Calculated properties

Within r2SCAN, monoclinic PbZn4S2Te3 (Cm, monoclinic) (using the CdZn4S2Te3 cell parameters) is found to have an average electron effective mass of 0.49 m0.
Within HSE06, trigonal Tl2LiTiCl6 (P-3m1, trigonal) (using the K2LiTiCl6 cell parameters) is found to have a total magnetic moment per atom of 0.10 Bohr magnetons per atom.
orthorhombic BaSnBi2 (Cmcm, orthorhombic) was studied in r2SCAN, where its mean atomic volume equals 35.3 Å³ per atom.
tetragonal ZrFeCoSi (P4_222, tetragonal) (using the TiFeCoSi cell parameters) was studied in PBEsol, where its density of states N(E) averaged over approximately EF ± 0.4 eV equals 0.753 states/eV per atom.
Within PBEsol, trigonal BeZn3S3Se (P3m1, trigonal) is found to have a ΔHf of -0.81 eV atom⁻¹.
orthorhombic Y3Li4Ge4 (Immm, orthorhombic) was studied in MACE-MPA-0 (machine-learned potential), where its ΔHf equals -0.69 eV atom⁻¹.
Within HSEsol+SOC, Ba2NiAg3Si2 (P3m1) (at 2 GPa) is found to have a density of states N(E) averaged over approximately EF ± 0.2 eV of 0.311 states/eV per atom.
cubic CaLaSn4 (F-43m, cubic) was studied in r2SCAN, where its density equals 6.309 g/cm^3, its mean nearest-neighbor separation equals 3.298 Å, its a-axis lattice constant equals 8.829 Å and its mean distance between the tin site and the 6 closest atoms equals 3.122 Å.
trigonal Hf2Sn3S2Se8 (P3m1, trigonal) was studied in rev-vdW-DF2, where its mean atomic volume equals 25.2 Å³ per atom.
Within HSE06, hexagonal Pt7Pd2 (P-62m, hexagonal) (remark: without LO-TO splitting) is found to have an ω_max(Γ) of 190 cm^-1.
Within HSE06, rhombohedral InBN2 (R3m, rhombohedral) is found to have a mean atomic volume of 10.4 Å³ per atom.
orthorhombic Rh6ZnPt (Cmmm, orthorhombic) was studied in MACE-MPA-0 (machine-learned potential), where its ΔHf equals -0.10 eV atom⁻¹.